Simulation summary

[r²SCAN+rVV10] bridged organosilica glass (SiCOH) with 25% CH2 and 75% O bridges (simulated as Si32C16O48H32), one H2O molecule, closest guest–host pair H···O at 1.78 Å, in one cell's bottleneck, bounded by a ring of 8 Si, 2 C and 6 O and centred 1.51 Å from the nearest atom of the glass without the guest (remark: the glass is a bond-switching model): length of the activated jump = 5.0 Å, maximum net host-atom displacement Δr_max for the jump = 1.4 Å, activation energy for that single hop out of the shallower well (coarser computational settings) = 0.29 eV, energy barrier for that single jump from its lower-energy side at coarser settings = 0.42 eV
[r²SCAN+rVV10//PBE0-D3(BJ)] gas-phase reaction NbH3Cp2 → NbHCp2 + H2 (remark: not checked against measurements): ΔHr(T = 298 K) = 90.4 kJ mol⁻¹